We ran DFT (r2SCAN) on Sr2Rh3Cu [R-3m] and found that its 4d orbital population per Rh atom (occupied states) is 8.6, its occupied Rh 4d band center relative to the Fermi level is -2.07 eV, its 3d orbital population per Cu atom (occupied states) is 9.8 and its occupied Cu 3d band center relative to the Fermi level is -2.86 eV.
We ran DFT (r2SCAN) on BaLa5In3 [P-62m] and found that its net magnetic moment μ is 0.21 μ_B/atom.
When Hf2IrCu [P21/m] is calculated with DFT (r2SCAN), the cell volume per atom is 17.5 A^3/atom.
When CoAsO4 [Imma] is calculated with r2SCAN+U, the 2p orbital population per O atom (occupied states) is 4.8 and the VBM-referenced center of mass of the occupied O 2p partial DOS is -3.23 eV.
We ran DFT (r2SCAN) on Ca4Ni3(CN)2C [C2/m] and found that its unscreened Drude plasma frequency ħω_p is 1.71 eV, its smallest principal Drude plasma energy ħω_p is 1.02 eV, its lowest plasmon energy ħω_pl is 14.07 eV, its solar absorptance of an opaque sample is 58 %, its daylight transmission at 10 nm thickness is 52 % and its energy width ΔE of the hyperbolic window is 0.40 eV.
When Sc6Co5Pt [Cmmm] is calculated with DFT (r2SCAN), the Sc 3d partial density of states at the Fermi level per eV per Sc atom is 0.31, the Co 3d partial density of states at the Fermi level per eV per Co atom is 0.13 and the Pt 5d partial density of states at the Fermi level per eV per Pt atom is 0.074.
When Sc4PdZnGa2 [R-3m] is calculated with DFT (r2SCAN), the abs(C_Q) for Zn is 1.81 MHz, the highest NQR transition frequency for Zn is 0.544 MHz, the EFG V_zz (Ga) is -0.26 ×10²¹ V/m², the EFG asymmetry parameter η at the Ga site is 0.00, the abs(C_Q) for Ga is 1.09 MHz and the highest NQR transition frequency for Ga is 0.545 MHz.
When Tl3Er3ZrSe8 [R-3m] is calculated with r2SCAN+rVV10, the m_h (∥ ab) is 0.59 m_0 and the hole effective mass along the c axis is 0.16 m_0.